Calculated properties

| Formula | System | Functional | Remark | Result |
|---|---|---|---|---|
| gas-phase reaction Ta(SiMe3)Cl4 → TaCl4 + SiMe3 | - | a collision-limit estimate on ωB97M-V//PBE0-D3(BJ) | not checked against measurements | log10 of an upper bound on the high-pressure rate constant in s⁻¹ (200 °C) -2.6; log10 of an upper bound on the high-pressure rate constant in s⁻¹ (300 °C) 1.2; log10 of an upper bound on the high-pressure rate constant in s⁻¹ (400 °C) 3.8 |
| gas-phase reaction GaF3 → GaF2 + F | - | a collision-limit estimate on ωB97M-V//PBE0-D3(BJ) | not checked against measurements | log10 of an upper bound on the high-pressure rate constant in s⁻¹ (200 °C) -37.0; log10 of an upper bound on the high-pressure rate constant in s⁻¹ (300 °C) -27.5; log10 of an upper bound on the high-pressure rate constant in s⁻¹ (400 °C) -20.8 |
| the gas-phase reaction SiCl2(OH2) → SiCl2 + H2O | - | a collision-limit estimate on CCSD(T)//PBE0-D3(BJ) | not checked against measurements; at the collision or kT/h limit | log10 of an upper bound on the high-pressure rate constant in s⁻¹ (300 °C) 13.1; log10 of an upper bound on the high-pressure rate constant in s⁻¹ (400 °C) 13.1 |
| gas-phase reaction Cu(iPrCp)2 → Cu(iPrCp) + iPrCp | - | a collision-limit estimate on r²SCAN-D4//PBE0-D3(BJ) | not checked against measurements; the functionals disagree widely | log10 of an upper bound on the high-pressure rate constant in s⁻¹ (200 °C) -7.2; log10 of an upper bound on the high-pressure rate constant in s⁻¹ (300 °C) -2.3; log10 of an upper bound on the high-pressure rate constant in s⁻¹ (400 °C) 1.2 |
| gas-phase reaction CFCl3 → CFCl2 + Cl | - | a collision-limit estimate on r²SCAN-D4//PBE0-D3(BJ) | not checked against measurements | log10 of an upper bound on the high-pressure rate constant in s⁻¹ (200 °C) -14.9; log10 of an upper bound on the high-pressure rate constant in s⁻¹ (300 °C) -9.2; log10 of an upper bound on the high-pressure rate constant in s⁻¹ (400 °C) -5.2 |
| gas-phase reaction GeH3(OtBu) → GeH3 + OtBu | - | a collision-limit estimate on PBE0-D3(BJ) | not checked against measurements | log10 of an upper bound on the high-pressure rate constant in s⁻¹ (200 °C) -19.6; log10 of an upper bound on the high-pressure rate constant in s⁻¹ (300 °C) -13.0; log10 of an upper bound on the high-pressure rate constant in s⁻¹ (400 °C) -8.3 |
| gas-phase reaction W(NtBu)2(NEtMe)2 → W(NtBu)2(NEtMe) + NEtMe | - | a collision-limit estimate on ωB97M(2)//PBE0-D3(BJ) | not checked against measurements | log10 of an upper bound on the high-pressure rate constant in s⁻¹ (200 °C) -19.0; log10 of an upper bound on the high-pressure rate constant in s⁻¹ (300 °C) -12.0; log10 of an upper bound on the high-pressure rate constant in s⁻¹ (400 °C) -7.1 |
| the gas-phase reaction GeMe(OMe)3 → Ge(OMe)3 + Me | - | a collision-limit estimate on ωB97M-V//PBE0-D3(BJ) | not checked against measurements | log10 of an upper bound on the high-pressure rate constant in s⁻¹ (200 °C) -19.2; log10 of an upper bound on the high-pressure rate constant in s⁻¹ (300 °C) -12.7; log10 of an upper bound on the high-pressure rate constant in s⁻¹ (400 °C) -8.1 |
| gas-phase reaction Ti(SiMe3)(OMe)3 → Ti(OMe)3 + SiMe3 | - | a collision-limit estimate on r²SCAN-D4//PBE0-D3(BJ) | not checked against measurements | log10 of an upper bound on the high-pressure rate constant in s⁻¹ (200 °C) -0.7; log10 of an upper bound on the high-pressure rate constant in s⁻¹ (300 °C) 3.1; log10 of an upper bound on the high-pressure rate constant in s⁻¹ (400 °C) 5.8 |
| gas-phase reaction In(OtBu) → In + OtBu | - | a collision-limit estimate on ωB97M-V//PBE0-D3(BJ) | not checked against measurements; spin-orbit coupling is treated only roughly | log10 of an upper bound on the high-pressure rate constant in s⁻¹ (200 °C) -21.2; log10 of an upper bound on the high-pressure rate constant in s⁻¹ (300 °C) -14.7; log10 of an upper bound on the high-pressure rate constant in s⁻¹ (400 °C) -10.1 |
| gas-phase reaction SiCl2 → SiCl + Cl | - | a collision-limit estimate on ωB97M(2)//PBE0-D3(BJ) | not checked against measurements | log10 of an upper bound on the high-pressure rate constant in s⁻¹ (200 °C) -31.9; log10 of an upper bound on the high-pressure rate constant in s⁻¹ (300 °C) -23.5; log10 of an upper bound on the high-pressure rate constant in s⁻¹ (400 °C) -17.6 |
| the gas-phase reaction [AlMe2(OiPr)]2 → 2 AlMe2(OiPr) | - | a collision-limit estimate on PBE0-D3(BJ) | not checked against measurements | log10 of an upper bound on the high-pressure rate constant in s⁻¹ (200 °C) -6.8; log10 of an upper bound on the high-pressure rate constant in s⁻¹ (300 °C) -2.1; log10 of an upper bound on the high-pressure rate constant in s⁻¹ (400 °C) 1.2 |
| gas-phase reaction AsH2(OH) → AsH2 + OH | - | a collision-limit estimate on CCSD(T)//PBE0-D3(BJ) | not checked against measurements | log10 of an upper bound on the high-pressure rate constant in s⁻¹ (200 °C) -17.3; log10 of an upper bound on the high-pressure rate constant in s⁻¹ (300 °C) -11.3; log10 of an upper bound on the high-pressure rate constant in s⁻¹ (400 °C) -7.0 |
| the gas-phase reaction Zn(tfac)2 → Zn(tfac) + tfac | tfac: trifluoroacetylacetonato | a collision-limit estimate on r²SCAN-D4//PBE0-D3(BJ) | not checked against measurements | log10 of an upper bound on the high-pressure rate constant in s⁻¹ (200 °C) -24.8; log10 of an upper bound on the high-pressure rate constant in s⁻¹ (300 °C) -16.8; log10 of an upper bound on the high-pressure rate constant in s⁻¹ (400 °C) -11.1 |
| gas-phase reaction Li(iPr-fmd) → Li + iPr-fmd | iPr-fmd: N,N'-diisopropylformamidinato | a collision-limit estimate on PBE0-D3(BJ) | not checked against measurements | log10 of an upper bound on the high-pressure rate constant in s⁻¹ (200 °C) -22.8; log10 of an upper bound on the high-pressure rate constant in s⁻¹ (300 °C) -15.8; log10 of an upper bound on the high-pressure rate constant in s⁻¹ (400 °C) -10.9 |
| gas-phase reaction WCl6 → WCl5 + Cl | - | a collision-limit estimate on CCSD(T)//PBE0-D3(BJ) | not checked against measurements; spin-orbit coupling is treated only roughly | log10 of an upper bound on the high-pressure rate constant in s⁻¹ (200 °C) -3.6; log10 of an upper bound on the high-pressure rate constant in s⁻¹ (300 °C) 0.1; log10 of an upper bound on the high-pressure rate constant in s⁻¹ (400 °C) 2.7 |
| the gas-phase reaction Ag(hfac)(SMe2) → Ag(hfac) + Me2S | hfac: hexafluoroacetylacetonato | a collision-limit estimate on PBE0-D3(BJ) | not checked against measurements | log10 of an upper bound on the high-pressure rate constant in s⁻¹ (200 °C) 4.8; log10 of an upper bound on the high-pressure rate constant in s⁻¹ (300 °C) 7.2; log10 of an upper bound on the high-pressure rate constant in s⁻¹ (400 °C) 8.9 |
| the gas-phase reaction LiMe → Li + Me | - | a collision-limit estimate on PBE0-D3(BJ) | not checked against measurements | log10 of an upper bound on the high-pressure rate constant in s⁻¹ (200 °C) -4.4; log10 of an upper bound on the high-pressure rate constant in s⁻¹ (300 °C) -0.9; log10 of an upper bound on the high-pressure rate constant in s⁻¹ (400 °C) 1.6 |
| gas-phase reaction WCl5(OH) → WCl4(OH) + Cl | - | a collision-limit estimate on ωB97M(2)//PBE0-D3(BJ) | not checked against measurements | log10 of an upper bound on the high-pressure rate constant in s⁻¹ (200 °C) -5.5; log10 of an upper bound on the high-pressure rate constant in s⁻¹ (300 °C) -1.6; log10 of an upper bound on the high-pressure rate constant in s⁻¹ (400 °C) 1.2 |
| gas-phase reaction TaCl4(NHtBu) → TaCl4 + NHtBu | - | a collision-limit estimate on ωB97M(2)//PBE0-D3(BJ) | not checked against measurements | log10 of an upper bound on the high-pressure rate constant in s⁻¹ (200 °C) -17.7; log10 of an upper bound on the high-pressure rate constant in s⁻¹ (300 °C) -11.1; log10 of an upper bound on the high-pressure rate constant in s⁻¹ (400 °C) -6.6 |
| gas-phase reaction SiH2Cl2 → SiH2Cl + Cl | - | a collision-limit estimate on r²SCAN-D4//PBE0-D3(BJ) | not checked against measurements | log10 of an upper bound on the high-pressure rate constant in s⁻¹ (200 °C) -32.4; log10 of an upper bound on the high-pressure rate constant in s⁻¹ (300 °C) -23.8; log10 of an upper bound on the high-pressure rate constant in s⁻¹ (400 °C) -17.7 |
| gas-phase reaction ZnMe(hfac) → ZnMe + hfac | hfac: hexafluoroacetylacetonato | a collision-limit estimate on ωB97M(2)//PBE0-D3(BJ) | not checked against measurements | log10 of an upper bound on the high-pressure rate constant in s⁻¹ (200 °C) -29.3; log10 of an upper bound on the high-pressure rate constant in s⁻¹ (300 °C) -20.8; log10 of an upper bound on the high-pressure rate constant in s⁻¹ (400 °C) -14.8 |
| gas-phase reaction B(SMe)3 → B(SMe)2 + SMe | - | a collision-limit estimate on ωB97M(2)//PBE0-D3(BJ) | not checked against measurements | log10 of an upper bound on the high-pressure rate constant in s⁻¹ (200 °C) -26.1; log10 of an upper bound on the high-pressure rate constant in s⁻¹ (300 °C) -18.1; log10 of an upper bound on the high-pressure rate constant in s⁻¹ (400 °C) -12.5 |
| gas-phase reaction ScCp2(NCO) → ScCp2 + NCO | - | a collision-limit estimate on CCSD(T)//PBE0-D3(BJ) | not checked against measurements | log10 of an upper bound on the high-pressure rate constant in s⁻¹ (200 °C) -36.6; log10 of an upper bound on the high-pressure rate constant in s⁻¹ (300 °C) -27.0; log10 of an upper bound on the high-pressure rate constant in s⁻¹ (400 °C) -20.2 |
| the gas-phase reaction SiMe3(SH) → SiMe3 + SH | - | a collision-limit estimate on ωB97M-V//PBE0-D3(BJ) | not checked against measurements | log10 of an upper bound on the high-pressure rate constant in s⁻¹ (200 °C) -26.8; log10 of an upper bound on the high-pressure rate constant in s⁻¹ (300 °C) -19.1; log10 of an upper bound on the high-pressure rate constant in s⁻¹ (400 °C) -13.7 |
| gas-phase reaction ZnCl(NEt2) → Zn(NEt2) + Cl | - | a collision-limit estimate on r²SCAN-D4//PBE0-D3(BJ) | not checked against measurements | log10 of an upper bound on the high-pressure rate constant in s⁻¹ (200 °C) -32.3; log10 of an upper bound on the high-pressure rate constant in s⁻¹ (300 °C) -23.7; log10 of an upper bound on the high-pressure rate constant in s⁻¹ (400 °C) -17.6 |
| the gas-phase reaction SiH(OMe)3 → SiH(OMe)2 + OMe | - | a collision-limit estimate on ωB97M(2)//PBE0-D3(BJ) | not checked against measurements | log10 of an upper bound on the high-pressure rate constant in s⁻¹ (200 °C) -37.0; log10 of an upper bound on the high-pressure rate constant in s⁻¹ (300 °C) -27.2; log10 of an upper bound on the high-pressure rate constant in s⁻¹ (400 °C) -20.3 |
| gas-phase reaction GaMe(NH2)2 → GaMe(NH2) + NH2 | - | a collision-limit estimate on r²SCAN-D4//PBE0-D3(BJ) | not checked against measurements; a structure keeps a stray imaginary mode | log10 of an upper bound on the high-pressure rate constant in s⁻¹ (200 °C) -21.6; log10 of an upper bound on the high-pressure rate constant in s⁻¹ (300 °C) -14.7; log10 of an upper bound on the high-pressure rate constant in s⁻¹ (400 °C) -9.9 |
| gas-phase reaction Zr(NHtBu)(NMe2)3 → Zr(NMe2)3 + NHtBu | - | a collision-limit estimate on ωB97M(2)//PBE0-D3(BJ) | not checked against measurements | log10 of an upper bound on the high-pressure rate constant in s⁻¹ (200 °C) -24.7; log10 of an upper bound on the high-pressure rate constant in s⁻¹ (300 °C) -16.8; log10 of an upper bound on the high-pressure rate constant in s⁻¹ (400 °C) -11.4 |
| gas-phase reaction WF → W + F | - | a collision-limit estimate on r²SCAN-D4//PBE0-D3(BJ) | not checked against measurements; a ground state's spin is unsure | log10 of an upper bound on the high-pressure rate constant in s⁻¹ (200 °C) -42.6; log10 of an upper bound on the high-pressure rate constant in s⁻¹ (300 °C) -32.6; log10 of an upper bound on the high-pressure rate constant in s⁻¹ (400 °C) -25.5 |
| the gas-phase reaction AlF3(PH3) → AlF3 + PH3 | - | a collision-limit estimate on ωB97M(2)//PBE0-D3(BJ) | not checked against measurements | log10 of an upper bound on the high-pressure rate constant in s⁻¹ (200 °C) 8.0; log10 of an upper bound on the high-pressure rate constant in s⁻¹ (300 °C) 9.5; log10 of an upper bound on the high-pressure rate constant in s⁻¹ (400 °C) 10.6 |
| the gas-phase reaction TaCl4(hfac) → TaCl4 + hfac | hfac: hexafluoroacetylacetonato | a collision-limit estimate on ωB97M-V//PBE0-D3(BJ) | not checked against measurements | log10 of an upper bound on the high-pressure rate constant in s⁻¹ (200 °C) -21.4; log10 of an upper bound on the high-pressure rate constant in s⁻¹ (300 °C) -13.9; log10 of an upper bound on the high-pressure rate constant in s⁻¹ (400 °C) -8.6 |